{"formula": "orthorhombic indium monochloride (InCl)", "sg": "Cmcm, no. 63", "case": "Va_In (q = 0) center, calculated in a cell of 24 atoms", "xc": "DFT (PBEsol)", "average nearest-neighbor outward relaxation at the defect site [angstrom]": 0.109, "maximum atomic displacement in the host lattice [angstrom]": 0.189}
{"formula": "antifluorite disodium sulfide(111)", "sg": "Fm-3m, no. 225", "case": "t_film = 11.3 Å", "xc": "DFT (r2SCAN)", "⟨d_NN⟩ [angstrom]": 2.807, "slab thickness between the outermost nuclei [angstrom]": 9.262, "closest atom–atom distance [angstrom]": 2.791}